Calculated properties

Within DFT (LDA), Sc2Te (space group I4/mmm) (+1.5% biaxial strain in the (001) plane) is found to have a density of states within about 0.2 eV of the Fermi energy of 0.959 states/eV per atom, an elastic strain energy of 4.413 meV atom⁻¹ and an average in-plane stress (tensile positive) of 2.000 GPa.

Within rVV10, SbTe2 (space group C2/m, no. 12) is found to have a V/N of 35.4 Å^3/atom.